Within GGA-PBEsol, a neutral Ga vacancy in YGa2AlN4 (Pmm2) (32-atom cell) is found to have a net magnetic moment of the simulation cell (spin only) of 3 Bohr magnetons and a largest atomic spin magnetic moment of 0.493 Bohr magnetons.

Within DFT-LDA, the neutral Cs vacancy (V_Cs) in CsAgZrF6 (P312) (simulation box of 54 atoms) is found to have a net magnetic moment of the simulation cell (spin only) of 1 Bohr magnetons and a largest atomic spin magnetic moment of 0.124 Bohr magnetons.

As on the Te site (As_Te) (site 1 of 5) in Mg2Cd4SeTe5 (P3m1) (1 in every 15 substituted) was studied in MS0 (remark: doubtful: the moment doesn't fit the electron count, so bands are partly filled on this k-mesh), where its net magnetic moment of the simulation cell (spin only) equals 0.538 Bohr magnetons and its largest atomic spin magnetic moment equals 0.067 Bohr magnetons.

Within HSE, Ba on the K site (Ba_K) in KCuS (P63/mmc) (1 in every 8 substituted) (remark: doubtful) is found to have a net magnetic moment of the simulation cell (spin only) of 0.250 Bohr magnetons and a largest atomic spin magnetic moment of 0.017 Bohr magnetons.

Within DFT-LDA, a neutral Li vacancy in Rb2LiRhH6 (P-3m1) (60-atom cell) is found to have a net magnetic moment of the simulation cell (spin only) of 1 Bohr magnetons and a largest atomic spin magnetic moment of 0.259 Bohr magnetons.

Within GGA-PBEsol, C on the O site (C_O) in rhombohedral double perovskite Ba2BiTaO6 (1 in every 18 substituted) is found to have a net magnetic moment of the simulation cell (spin only) of 2 Bohr magnetons and a largest atomic spin magnetic moment of 1.181 Bohr magnetons.

Mn substituting for Co in CoPtNi2Al4 (P4mm) (1 in 4) was studied in GGA-PBEsol (remark: doubtful), where its net magnetic moment of the simulation cell (spin only) equals 0.000 Bohr magnetons and its largest atomic spin magnetic moment equals 0.000 Bohr magnetons.

Si on the B site (Si_B) in AlBNP (P3m1) (1 in every 9 substituted) was studied in HSE (remark: doubtful), where its net magnetic moment of the simulation cell (spin only) equals 0.250 Bohr magnetons and its largest atomic spin magnetic moment equals 0.007 Bohr magnetons.

Within r2SCAN+rVV10, Sb on the Se site (Sb_Se) in Ag3NO3Se (R3c) (1 in every 4 substituted) is found to have a net magnetic moment of the simulation cell (spin only) of 0.999 Bohr magnetons and a largest atomic spin magnetic moment of 0.098 Bohr magnetons.

Ga substituting for Sn in Ca2SnO4 (Imma) (1 in 4) was studied in TASK (remark: doubtful: the moment doesn't fit the electron count, so bands are partly filled on this k-mesh), where its net magnetic moment of the simulation cell (spin only) equals 0.889 Bohr magnetons and its largest atomic spin magnetic moment equals 0.142 Bohr magnetons.

Within GGA-PBEsol, C on the N site (C_N) (site 3 of 4) in Sc6InN7 (I4/mmm) (14.3% C doping) (remark: doubtful) is found to have a net magnetic moment of the simulation cell (spin only) of 0.185 Bohr magnetons and a largest atomic spin magnetic moment of 0.073 Bohr magnetons.

Within r²SCAN, the neutral Cs vacancy (V_Cs) (site 3 of 3) in Cs3RbS2 (P-4m2) (simulation box of 24 atoms) is found to have a net magnetic moment of the simulation cell (spin only) of 1 Bohr magnetons and a largest atomic spin magnetic moment of 0.143 Bohr magnetons.

Within GGA-PBEsol, the neutral H vacancy (V_H) (site 2 of 3) in Rb4KH5 (R-3m) (simulation box of 40 atoms) is found to have a net magnetic moment of the simulation cell (spin only) of 1 Bohr magnetons and a largest atomic spin magnetic moment of 0.019 Bohr magnetons.

Within r²SCAN, La on the Ti site (La_Ti) in columbite TiO2 (1 in every 8 substituted) is found to have a net magnetic moment of the simulation cell (spin only) of 1 Bohr magnetons and a largest atomic spin magnetic moment of 0.356 Bohr magnetons.

A neutral Pt-on-Mg antisite (Pt_Mg) in MgPt3O8 (R-3m) (simulation box of 48 atoms) was studied in rVV10, where its net magnetic moment of the simulation cell (spin only) equals 0.000 Bohr magnetons and its largest atomic spin magnetic moment equals 0.000 Bohr magnetons.

Zn substituting for Al (site 3 of 3) in Al3B3As4Sb2 (P3m1) (16.7% Zn) was studied in DFT-LDA (remark: doubtful), where its net magnetic moment of the simulation cell (spin only) equals 0.000 Bohr magnetons and its largest atomic spin magnetic moment equals 0.000 Bohr magnetons.

Neutral interstitial I (I_i) in AgTlI2 (I4/mcm) (simulation box of 32 atoms) was studied in vdW-DF-C09, where its net magnetic moment of the simulation cell (spin only) equals 1 Bohr magnetons and its largest atomic spin magnetic moment equals 0.337 Bohr magnetons.

As substituting for Te (next to 2 Mg and 2 Zn) in MgZn3S2Te2 (Pm) (12.5% As) was studied in r²SCAN (remark: doubtful: the moment doesn't fit the electron count, so bands are partly filled on this k-mesh), where its net magnetic moment of the simulation cell (spin only) equals 0.786 Bohr magnetons and its largest atomic spin magnetic moment equals 0.228 Bohr magnetons.

Be on the N site (Be_N) in CN (Pnnm) (6.25% Be doping) was studied in TM, where its net magnetic moment of the simulation cell (spin only) equals 0.973 Bohr magnetons and its largest atomic spin magnetic moment equals 0.210 Bohr magnetons.

Within HSE, neutral interstitial Cs (Cs_i) in CsGaH4 (Pnma) (simulation box of 48 atoms) (remark: doubtful) is found to have a net magnetic moment of the simulation cell (spin only) of 1 Bohr magnetons.

The neutral Cd vacancy (V_Cd) (site 2 of 2) in Mg2Cd2Zn3O7 (R3m) (simulation box of 42 atoms) was studied in r²SCAN (remark: doubtful: the moment doesn't fit the electron count, so bands are partly filled on this k-mesh), where its net magnetic moment of the simulation cell (spin only) equals 1.792 Bohr magnetons and its largest atomic spin magnetic moment equals 0.468 Bohr magnetons.

Within BEEF-vdW, the neutral Se vacancy (V_Se) (next to 2 Cr and 1 Se) in CrAuSe4 (P2/m) (simulation box of 24 atoms) is found to have a net magnetic moment of the simulation cell (spin only) of 0.001 Bohr magnetons and a largest atomic spin magnetic moment of 2.983 Bohr magnetons.

Ba on the Rb site (Ba_Rb) in Rb2LiAlH6 (Fm-3m) (1 in every 8 substituted) was studied in GGA-PBEsol (remark: doubtful), where its net magnetic moment of the simulation cell (spin only) equals 0.443 Bohr magnetons and its largest atomic spin magnetic moment equals 0.009 Bohr magnetons.

Within DFT-LDA, Ru on the Ga site (Ru_Ga) in GaAs (1 in every 16 substituted) (remark: doubtful) is found to have a net magnetic moment of the simulation cell (spin only) of 0.300 Bohr magnetons and a largest atomic spin magnetic moment of 0.111 Bohr magnetons.